When GaCuRe2 (P4/mmm) is calculated with DFT-PBEsol, the heat of formation is 0.44 eV per atom.
We ran MACE-MPA-0 (machine-learned potential) on ZnCaAsI (Pmm2) and found that its heat of formation is -0.79 eV per atom.